{"compound": "tetragonal Hf1 P2 Sc2", "space_group": "No. 127", "method": "r2SCAN meta-GGA", "volume per atom [Å³/atom]": 17.8}
{"compound": "(100)-oriented orthorhombic Cd1 Mg1 O2 surface", "space_group": "No. 59", "system": "slab thickness = 9.4 Å", "method": "r²SCAN+rVV10", "surface energy [J m-2]": 1.99}